DFT results

## Cd4HgSeTe4 (I-4m2, #119)
HSE06 results
E_form: -0.6 eV atom⁻¹

## Mg3HgS2Te2 (P3m1, #156)
PET-OMat-S (machine-learned potential) results
E_form: -0.9 eV atom⁻¹

## BaYAgTe3 (Cmcm, #63)
r²SCAN results
E_form: -1.5 eV atom⁻¹

## RhNiZn2 (P4/mmm)
HSE06 results
E_form: -0.4 eV atom⁻¹